Calculated properties

Q: What does optB88-vdW give for Cu2InAlTe4 in I-4?
A: The mean electron mass is 0.05 m_e.

Task: estimate the r2SCAN result for lutetium tantalate in P4̄m2, #115 (remark: doubtful).
Answer: mean electron mass 0.74 m_e

Q: What does PBE give for Zr₂N₂O in Cc, #9?
A: The mean electron mass is 1.22 m_e.

Task: estimate the PBE result for Al₃As₂Sb in Imm2, #44.
Answer: mean electron mass 0.33 m_e

Task: estimate the r2SCAN result for monoclinic silver antimony sulfide in C2/c, #15 (-1.5% uniaxial strain along [001]).
Answer: mean electron mass 0.58 m_e

Task: estimate the PBE result for LiMg6InO8 in P4/mmm (+0.75% biaxial strain in the (110) plane).
Answer: mean electron mass 0.37 m_e

Q: What does revPBE+D3(BJ) give for θ-aluminum oxide?
A: The mean electron mass is 0.39 m_e.

Task: estimate the r2SCAN result for BaAl₂TiO₆ in R32, #155.
Answer: mean electron mass 1.07 m_e